Simulation summary

atomic F adsorbed on fluorinated hexagonal La2O3(0001), with 15.0 F per nm², areal density of adsorbates: 0.83 nm⁻² by r²SCAN+rVV10 (remark: one of several forms of this termination; the surface is metastable, as it has a lower form; a bond of the surface opens) => shortest bond from adsorbate F to surface La 2.41 Å
2H-MoS2, B_i by r²SCAN+rVV10 (remark: this charge state isn't settled) => distance from the B atom to its nearest neighbour, S (charge -3) 1.74 Å
Br loss from SiH3Br* to give SiH3* and Br* on the Si-terminated (210) facet of TiSi (axis convention b < c < a) by r²SCAN+rVV10//rev-vdW-DF2 (remark: the same calculation in rev-vdW-DF2 missed its lab check; it probably has a faster way to split) => activation barrier from the adsorbed reactant 0.02 eV, energy of the transition state relative to the gas-phase reactant -1.61 eV
HCl-covered hydroxylated monoclinic HfO2(-111) (terminal OH 2.3 nm⁻², bridging OH 2.3 nm⁻², HCl 4.6 nm⁻²), removal of one surface atom as HfCl4(g), lateral cell area of 1.31 nm² by HSE06//r²SCAN+rVV10 (remark: not checked against measurements; an upper bound) => removal energy (at the easiest site found, with any ligands taken from the surface) 5.14 eV
H interstitial in an amorphous Ga-Zn mixed oxide (Ga:Zn = 1:2 by moles of metal), N = 156 atoms, sample 3 by HISS (remark: a learned potential made the glass; the activation energy is too high, to judge by measurements) => long-range migration barrier from the deepest site (charge +1) 1.91 eV
initially bare rutile TiO2(110), after replacing 2.6 O per nm² by 2 Cl each, 1.15 nm² cell by r²SCAN+rVV10 (remark: a rebuilt layer, which a real surface needn't reach; from a provisional projection; sensitive to the slab's thickness) => mean Cl-Ti ICOHP (added Cl bonded to 1 Ti) -4.98 eV, mean Cl-Ti bond order ICOBI (added Cl bonded to 1 Ti) 1.08
gas-phase dissociative ionization e⁻ + Fe(C4H6)(CO)2 → Fe(CO)2⁺ + 1,3-C4H6 + 2 e⁻, ligand: butadiene by ωB97M-V//ωB97X-D3(BJ) (remark: not checked against measurements; a ground state's spin is unsure) => thermochemical threshold energy at 0 K 8.22 eV
clean (0001) surface of ruthenium, reaction tBuCOOH → O2CtBu* + H* (by O-H scission; tBuCOOH = pivalic acid), surface cell area 1.01 nm², p = 10 Pa by transition-state theory on r²SCAN+rVV10 (remark: this method missed its lab check on sticking probabilities) => Arrhenius activation energy of the reaction from the adsorbed state (250 °C) 0.22 eV, log10 of the prefactor of the reaction from the adsorbed state in s⁻¹ (250 °C) 12.9, log10 of the rate constant of the reaction from the adsorbed state in s⁻¹ (250 °C) 10.8, log10 of the reverse rate constant in s⁻¹ (250 °C) -0.7, log10 of the reaction probability per collision (250 °C) 0.0
CoSi (P213), free-standing 1.24 nm thick (110) film, 24 atomic layers, both faces Si-terminated and cut 0.58 Å above the next Co/Si layer by RPBE on rescaled r²SCAN geometries (remark: functionals differ widely on its moments) => largest atomic magnetic moment 0.48 μB, lowest atomic magnetic moment (negative if opposed to the largest) -0.01 μB, net sum of the atomic magnetic moments (per 32-atom cell) 2.46 μB
gas-phase reaction SiI3OC(CH3)(CHC(CH3)(O)) → CH3CCC(CH3)O + SiI3OH by r²SCAN+rVV10//PBE0-D3(BJ) (remark: the same calculation in ωB97M-V missed its lab check on main-group barriers) => activation enthalpy at 298 K (one step) 301.3 kJ/mol
trivalent Si center back-bonded to two Si atoms and one O atom near the Si(001)/SiO2 interface, 1.2 Å into the Si from interface 1, total charge +1, reaction: Si-H → bare Si + H in a nearby bond by HISS (remark: one path at one site in one model; the same calculation in HSE06 missed its lab check) => reverse barrier 0.59 eV
GaAl7N8 (#8), Ti_Ga, alloy with an ordered atomic arrangement by DD-RSH-CAM => distance from the Ti atom to its nearest neighbour, N (charge +1) 1.90 Å, displacement of the Ti atom from the lattice site (charge +1) 0.03 Å, distance from the Ti atom to its nearest neighbour, N (charge 0) 1.96 Å, displacement of the Ti atom from the lattice site (charge 0) 0.10 Å, distance from the Ti atom to its nearest neighbour, N (charge -1) 2.08 Å, displacement of the Ti atom from the lattice site (charge -1) 0.15 Å
the gas-phase reaction TiF4 + SiH4 → TiHF3 + SiH3F by ωB97M(2)//PBE0-D3(BJ) (remark: not checked against measurements) => activation enthalpy at 298 K (one step, from separated reactants) 110.3 kJ/mol
Ge(100)-p(2×2) + 3.1 N/nm², adsorbed on the bare buckled-dimer surface, reaction NH3(g) → N(surface) + 3/2 H2(g), lateral cell area of 1.28 nm² by r²SCAN+rVV10 (remark: this method missed its lab check on metals; a rebuilt layer, which a real surface needn't reach) => mean reaction energy (from zero up to this coverage) 1.10 eV
Cu ad-cluster of 5 atoms on Ti(0001), lowest-energy non-flat-lying structure by PBEsol (remark: the program warned about an electronic state; the slab's magnetism may be an artefact) => shortest Cu-Cu distance within the cluster 2.42 Å, shortest distance to a surface Ti atom 2.44 Å, net Hirshfeld spin moment on the cluster 0.0 μB, adhesion energy against the free cluster frozen in this shape (positive if bound) 10.34 eV
amorphous multicomponent oxide with In, Ga and Zn cations in a mole ratio of 3:2:1, Zn atom (bonded to 4 O at 1.94 to 2.01 Å), defect-free, melt-quenched sample 2 by HSE06 on r²SCAN geometries (remark: such values missed their lab check; a learned potential made the glass) => quadrupole coupling C_Q of ⁶⁷Zn -17.2 MHz
the reaction 1/2 [RhCl(PF3)2]2(g) + 1/2 chd(g) → Rh(s) + 1/2 C6H6(g) + 2 PF3(g) + HCl(g), chd: 1,3-cyclohexadiene by rev-vdW-DF2 (remark: this method missed its lab check, putting depositions too far uphill) => electronic reaction energy 0.96 eV, reaction free energy with each gas at 1 bar (200 °C) -1.09 eV, reaction free energy with each gas at 1 bar (300 °C) -1.46 eV, reaction free energy with each gas at 1 bar (400 °C) -1.83 eV
Ga/Cl co-substituted rutile TiO2 (1 Ti-site Ga and 1 O-site Cl per 8 f.u.), lowest-energy configuration found, relaxed to zero stress, space group Cm, parent rutile axes with a ≤ b by PBEsol on r²SCAN+rVV10 geometries (remark: not checked against measurements) => mean Born effective charge of O along a -2.72 e, mean Born effective charge of O along b -2.72 e, mean Born effective charge of O along c -3.36 e, mean Born effective charge of Cl along a -1.32 e, mean Born effective charge of Cl along b -1.32 e, mean Born effective charge of Cl along c -1.34 e
amorphous SiO2 with 4.1 F per nm², (dimethylamino)trimethylsilane adsorbed, 1.45 nm² cell by transition-state theory on rev-vdW-DF2//r²SCAN+rVV10 (remark: not checked against measurements; one patch of a glass that a learned potential made; the slab has a lower form) => log10 of the rate constant of molecular desorption in s⁻¹ (150 °C) 12.3
Si(100)-(2×1):Cl with one Cl per dimer atom, reaction Cl* + GeH4 → H* + GeH3Cl, surface cell area 1.18 nm², p = 10 Pa by transition-state theory on HSE06-D3(BJ)//r²SCAN+rVV10 (remark: r2SCAN+rVV10 missed its lab check on sticking probabilities) => log10 of the net rate per site in s⁻¹, ignoring competing reactions (150 °C) -15.7, log10 of the net rate per site in s⁻¹, ignoring competing reactions (250 °C) -12.4, log10 of the net rate per site in s⁻¹, ignoring competing reactions (350 °C) -10.1, log10 of the net rate per site in s⁻¹, ignoring competing reactions (450 °C) -8.4
gaseous GeFCl3, name: trichlorofluorogermane by r²SCAN-D4//ωB97X-D3(BJ) (remark: this method's mean absolute error is over its lab check's limit) => vertical ionization energy 11.55 eV
Ti at the Cu(111)/Ti-terminated TiN(111) coincidence interface, 1 solute per 0.66 nm², 4:3 surface unit cell match, twist angle 30°, TiN strain -2.4% and -2.4% by r²SCAN (remark: this method missed its lab check; an idealized interface, with no sites tried inside the TiN; the conductor would break within itself first) => Rice-Wang change in the work of separation per solute atom (negative if embrittling) (solute on the TiN fracture surface) 0.69 eV, change in the work of separation per area (solute on the TiN fracture surface) 0.17 J/m²
gas-phase reaction BHBr2 → BBr + HBr by ωB97M-V//PBE0-D3(BJ) (remark: not checked against measurements) => reaction enthalpy at 298 K 338.3 kJ/mol
low-density amorphous structure of InGaZnO4 at 4.75 grams per cubic centimetre, Zn atom (bonded to 4 O; 3.02 Å from the defect) at interstitial H (charge +1; as a hydroxyl; nearest metals In at 2.6 Å, In at 2.6 Å, Zn at 2.8 Å, In at 2.8 Å and Zn at 3.0 Å) by r²SCAN (remark: not checked against measurements; a learned potential made the glass; without the cell's charged background, about 0.2 eV higher per unit of positive charge; with the core hole its sign may differ) => initial-state Zn 1s binding-energy shift (relative to its element's mean in the defect-free film) 0.63 eV, initial-state Zn 1s binding-energy shift (relative to the same atom without the defect) 0.20 eV
α-GeTe (R3m), interstitial Ru by r²SCAN+rVV10 with HSE06 band edges (remark: a lower state may be missing; spin-orbit coupling matters here, and is left out; less sure for a partly filled d or f shell; this method missed its lab check) => transition level above valence band (+1/0) 0.02 eV, transition level below conduction band (+1/0) 0.70 eV
COH* → CO* + H* on the Si-terminated NbSi2(10-12) surface by harmonic transition-state theory on r²SCAN+rVV10//rev-vdW-DF2 (remark: the same calculation in rev-vdW-DF2 missed its lab check on barriers) => log10 of the forward rate constant in s⁻¹ (200 °C) 8.8, log10 of the forward rate constant in s⁻¹ (300 °C) 9.5, log10 of the forward rate constant in s⁻¹ (400 °C) 10.0, log10 of the backward rate constant in s⁻¹ (300 °C, per site at unit coverages) -0.4
reaction Ti(CH3)(Cp)* → Ti(Cp)* + CH3* on Al-terminated Al3Ti(110) by RPBE//rev-vdW-DF2 => activation barrier from the adsorbed reactant 0.13 eV
gas-phase dissociation TiCl(NMe2)2 → TiCl(NMe2) + NMe2 by PBE0-D3(BJ)//ωB97X-D3(BJ) (remark: not checked against measurements) => bond dissociation energy at 0 K 3.41 eV
wurtzite GaN (P63mc), Al on Ga's site, charge 0, atom: N with 1 Al at 1.89 Å and 3 Ga at 1.96 Å, 1.9 Å from the defect by r²SCAN ΔSCF (remark: such values missed their lab check) => core-level N 1s binding-energy shift (relative to the perfect crystal) -0.08 eV, initial-state part of the N 1s shift (relative to the perfect crystal) -0.20 eV, final-state (screening) part of the N 1s shift (relative to the perfect crystal) 0.12 eV
4H-SiC, Fe_i, M_tot = 0 μ_B at q = +2, M_tot = 1 μ_B at q = +1, metastable state at q = +1 by DD-r²SCAN + one-dimensional multiphonon theory with HSE06 coupling (remark: a lower electronic state was found; such values missed their lab check badly, and real capture can be far faster) => direct multiphonon capture cross-section at 300 K (hole capture at charge +1) 1.9e-21 cm²
interstitial oxygen in amorphous indium gallium zinc oxide (In:Ga:Zn = 1:1:4), peroxide dumbbell when relaxed at charge 0, O–Zn 2.00 Å and O–In 2.23 Å at one end, O–Zn 1.97/1.98 Å at the other by HSE06 (relaxed in HSE06) (remark: a learned potential made the glass; not checked against measurements, and a related check on crystals missed; one site in one model; includes a lasting rearrangement of the glass; a lower form of another sort isn't counted) => effective correlation energy U -0.57 eV
gas-phase dissociation MoCl4(NMe2) → MoCl4 + NMe2 by PBE0-D3(BJ)//ωB97X-D3(BJ) (remark: not checked against measurements) => bond dissociation energy at 0 K 1.71 eV